Simulation summary

Task: estimate the r²SCAN with HSE06's shift result for amorphous Si–Ti–O (28.7 at.% Si, 4.7 at.% Ti and 66.7 at.% O) (remark: a learned potential made the glass).
Answer: calculated optical gap E_opt from Tauc extrapolation 5.187 eV and n (λ = 633 nm) 1.547

Task: estimate the r²SCAN+rVV10 result for amorphous Ta–Zr–Hf–O (22.5 at.% Ta, 3.8 at.% Zr, 3.3 at.% Hf and 70.4 at.% O) (remark: a learned potential made the glass).
Answer: mass density (ρ) 7.522 g/cm^3, Young's modulus of elasticity 105.064 GPa, average number of nearest neighbors per cation 5.856, bond length (mean) 2.008 angstrom and formation energy per atom (E_form) -3.160 eV atom⁻¹

Task: estimate the r²SCAN with HSE06's shift result for amorphous GeAsTeS (atomic ratio Ge:As:Te:S = 20:30:39:11) (remark: a learned potential made the glass; this method failed a lab check: Tauc gap, between like materials).
Answer: calculated optical gap E_opt from Tauc extrapolation 0.765 eV

Task: estimate the r²SCAN result for amorphous NiCoP (atomic ratio Ni:Co:P = 69:25:6) (remark: a learned potential made the glass; some cells are partly ordered; this method failed its lab check).
Answer: phonon contribution to the thermal conductivity at 300 K 1 W/mK